Calculated properties

hexagonal Sn2Hf11N10 [P-6m2] | DFT-r2SCAN | modulus of rigidity (G): 137 GPa | Young's modulus E: 338 GPa
ZnSc5GaAl4O16 [C2/m] | DFT-r2SCAN | modulus of rigidity (G): 92 GPa | Young's modulus E: 239 GPa
monoclinic Sc16Ni4KGe4Te16 [P2/m] | r2SCAN+rVV10 | modulus of rigidity (G): 25 GPa | Young's modulus E: 63 GPa
monoclinic Rh2CuTe4 [C2/m] | DFT-PBEsol | modulus of rigidity (G): 31 GPa | Young's modulus E: 83 GPa
alpha-Fe2O3 [R-3c] | DFT-PBEsol | modulus of rigidity (G): 75 GPa | Young's modulus E: 198 GPa; vs lab value: shear modulus = 93 GPa (trigonal, 293 K, polycrystal average from single-crystal data), Young's modulus = 275 GPa (hematite)
orthorhombic Ga2In12MnMgLiAs16 [Fmm2] | r2SCAN+rVV10 | modulus of rigidity (G): 25 GPa | Young's modulus E: 66 GPa
monoclinic Lu2O4 [C2/m] | DFT-r2SCAN | modulus of rigidity (G): 78 GPa | Young's modulus E: 203 GPa
PrC12Br2 [Cmme] | r2SCAN+rVV10 | modulus of rigidity (G): 64 GPa | Young's modulus E: 156 GPa
triclinic TcTe7S4O27Cl [P1] | r2SCAN+rVV10 | modulus of rigidity (G): 17 GPa | Young's modulus E: 41 GPa
tetragonal Zn4Sb5I [I-4] | r2SCAN+rVV10 | modulus of rigidity (G): 22 GPa | Young's modulus E: 57 GPa
trigonal Ni25Si9 [P-3] | DFT-r2SCAN | modulus of rigidity (G): 71 GPa | Young's modulus E: 192 GPa
monoclinic Al22Zn7O40 [C2] | DFT-r2SCAN | modulus of rigidity (G): 109 GPa | Young's modulus E: 277 GPa